{"compound": "Y3Sc2GaN6", "space_group": "Cm", "method": "HSE", "computed max. energy gap near EF [eV]": 1.718, "computed ε(lowest unoccupied) − ε(highest occupied) [eV]": 1.718}
{"compound": "Mg3 N2", "space_group": "No. 206", "method": "r²SCAN", "lattice parameter along the a axis [angstrom]": 9.917, "expt.": "a = 9.95 Å (cubic)"}
{"compound": "B1 Hf4 In2 N1", "space_group": "No. 164", "system": "silicon incorporated on the indium sublattice (Si_{In}), 1 in every 8 substituted", "method": "r²SCAN", "substitution energy [eV]": 0.30}
{"compound": "Sr2CaPt7Si2", "space_group": "C2/m", "system": "K substituting for Sr, 1 in 6", "method": "PET-OMat-S (machine-learned potential)", "substitution energy [eV]": 1.66}
{"compound": "MgSnGe2O6", "space_group": "R3", "system": "Bi substituting for Ge (site 2 of 2), 1 in 8", "method": "WC", "remark": "doubtful: it includes the strain energy of another functional's geometry", "substitution energy [eV]": 2.14}
{"compound": "Ga4Al3N7", "space_group": "R3m", "system": "C substituting for N (site 7 of 7), 4.76% C", "method": "mBEEF", "remark": "doubtful", "total magnetic moment per cell [Bohr magnetons]": 0.120, "highest spin magnetic moment among all atomic sites [Bohr magnetons]": 0.033}
{"compound": "NbW6Mo", "space_group": "Cmmm", "method": "r2SCAN+rVV10", "density of states N(E) averaged over approximately EF ± 0.4 eV [states/eV per atom]": 0.389}
{"compound": "ordered In0.6Ga0.4P", "space_group": "No. 119", "method": "HSE", "computed minimum direct band gap [eV]": 1.761}
{"compound": "tetragonal MoGe2", "system": "arsenic incorporated on the germanium sublattice (As_{Ge}), 1 in every 18 substituted", "method": "GGA-PBEsol", "density of states N(E) averaged over approximately EF ± 0.4 eV [states/eV per atom]": 0.264}
{"compound": "Ba2 Ir1 Lu1 O6", "space_group": "No. 225", "system": "neutral lutetium-on-barium antisite defect (Lu_{Ba}), 30-atom simulation cell", "method": "r2SCAN+rVV10", "density of states N(E) averaged over approximately EF ± 0.4 eV [states/eV per atom]": 0.298, "near-EF spin polarization [%]": -83.79, "total magnetic moment per cell [Bohr magnetons]": 5, "highest spin magnetic moment among all atomic sites [Bohr magnetons]": 0.858}
{"compound": "Ba1 Bi1 Ir1 O6 Sr1", "space_group": "No. 1", "method": "HSE", "volume [Å³/atom]": 14.8}
{"compound": "Ba2 Bi1", "space_group": "No. 139", "method": "r²SCAN", "lattice parameter along the a axis [angstrom]": 5.314, "c lattice constant [angstrom]": 19.26, "ρ_calc [g/cm³]": 5.905, "average nearest-neighbor distance [angstrom]": 3.626, "minimum distance between any two atoms [angstrom]": 3.586}
{"compound": "In3N2As", "space_group": "Cm", "system": "neutral N vacancy (site 4 of 4), 36-atom cell", "method": "r²SCAN", "density of states N(E) averaged over approximately EF ± 0.4 eV [states/eV per atom]": 0.130}
{"compound": "ordered Zr0.75Ti0.25N", "space_group": "No. 139", "system": "neutral zirconium vacancy (V_{Zr}) (site 1 of 2), 32-atom simulation cell", "method": "r²SCAN", "average displacement of first-nearest-neighbor atoms away from the defect site [angstrom]": 0.057, "displacement d_max of the most displaced host atom [angstrom]": 0.114}
{"compound": "Fe2 Ni3 Pd1 Pt2", "space_group": "No. 99", "system": "neutral nickel vacancy (V_{Ni}) (next to 4 Fe, 4 Ni and 4 Pt), 32-atom host supercell, chemical potentials taken from the elemental phases", "method": "SevenNet-0 (machine-learned potential)", "formation energy E_f [eV]": 0.94}
{"compound": "Mo1 O6 Ti1 V1(100) surface", "space_group": "No. 102", "system": "film 4.7 angstroms in thickness", "method": "GGA-PBEsol", "E_vac − EF [eV]": 4.96}
{"compound": "Ag1 Ca1 F3(11-20) surface", "space_group": "No. 161", "system": "film 8.9 angstroms in thickness", "method": "GGA-PBEsol", "E_vac − E_CBM [eV]": 3.54}
{"compound": "Cu1 Mn1 Se3 Sr1", "space_group": "No. 11", "method": "r²SCAN", "remark": "without LO-TO splitting", "maximum zone-center phonon frequency (no LO-TO splitting) [cm⁻¹]": 219}
{"compound": "V2NbTa2C5", "space_group": "R3m", "system": "neutral V vacancy (site 1 of 2), 40-atom cell", "method": "r²SCAN", "average displacement of first-nearest-neighbor atoms away from the defect site [angstrom]": 0.037, "displacement d_max of the most displaced host atom [angstrom]": 0.134}
{"compound": "SnSi7Ge8", "space_group": "C2", "system": "Bi substituting for Ge (site 2 of 4), 1 in 24", "method": "HSE", "computed max. energy gap near EF [eV]": 0.676, "computed ε(lowest unoccupied) − ε(highest occupied) [eV]": 0.000}
{"compound": "Ca6 Ir1 Pd1 Sr2", "space_group": "No. 225", "system": "neutral native palladium interstitial (Pd_{i}), 30-atom host supercell, chemical potentials taken from the elemental phases", "method": "GGA-PBEsol", "formation energy E_f [eV]": -0.72}
{"compound": "Br1 H1 Hf1 S1", "space_group": "No. 160", "system": "ultrathin sheet, thickness 1 layer", "method": "HSE06+D3", "electron effective mass m* [m₀]": 1.87}
{"compound": "Cu13 Ni2(010) surface", "space_group": "No. 2", "system": "film 10.7 angstroms in thickness", "method": "HSE", "E_vac − EF [eV]": 4.43}
{"compound": "C1 Mg2 N1 Ti4(11-20) surface", "space_group": "No. 164", "system": "film 4.6 angstroms in thickness", "method": "r²SCAN", "computed Eg [eV]": 0.00}